Task: estimate the PET-OMat-S (machine-learned potential) result for Ni₅In (space group Cmmm).
Answer: G_VRH 64.97 GPa, E_Hill 172.8 GPa, Hill-averaged Poisson ratio 0.330, aggregate compressional wave velocity V_P 5.258 km s⁻¹, transverse wave speed c_T in a polycrystalline solid 2.650 km s⁻¹ and Debye temperature derived from elastic moduli 384.1 K

Q: What does BLYP give for a (100)-oriented surface of Mg₃Rh₂Zn₄ (space group C2/m) (thickness t = 4.2 Å) (remark: doubtful: it includes the strain energy of another functional's geometry)?
A: The γ_surf is 1.16 J m-2.